According to transition-state theory on HSE06-D3(BJ)//r2SCAN+rVV10 with a CCSD(T) cluster correction, the reaction O-SiH2Me* + H2O → O-SiHMe(OH)* + H2 (co-reactant's ligand exchange; following O-H* + SiH3Me → O-SiH2Me* + H2; the grafted Si is bonded to one O of the surface) on amorphous SiO<sub>2</sub> surface with 4.1 OH groups per square nanometer (1.45 nm² surface cell) (remark: r2SCAN+rVV10 missed its lab check on barriers; one patch of a glass that a learned potential made) has a log10 of the reaction rate per free site (s⁻¹) from the gas phase at 1 Torr and 100 °C of -11.5, a log10 of the reaction rate per free site (s⁻¹) from the gas phase at 1 Torr and 200 °C of -9.1, a log10 of the reaction rate per free site (s⁻¹) from the gas phase at 1 Torr and 300 °C of -7.4, a log10 of the reaction rate per free site (s⁻¹) from the gas phase at 1 Torr and 400 °C of -6.3, a log10 k for the surface reaction of the adsorbed reactant (k in s⁻¹, 100 °C) of -7.9 and a log10 k for the surface reaction of the adsorbed reactant (k in s⁻¹, 200 °C) of -4.0.

According to transition-state theory on RPBE//r2SCAN+rVV10, the etch step (*Ge)SiH3 + H2O(g) → *GeH + SiH3(OH)(g) (H2O breaking the last Si-Ge back bond) on Ge(111), with one H on each top Ge atom (1.25 nm² cell) (remark: r2SCAN+rVV10 missed its lab check on barriers) has a log10 of the reaction rate per free site in s⁻¹ from the gas phase at 1 Torr and 25 °C of -22.5, a log10 of the reaction rate per free site in s⁻¹ from the gas phase at 1 Torr and 250 °C of -12.3 and a log10 of the reaction rate per free site in s⁻¹ from the gas phase at 1 Torr and 600 °C of -6.8.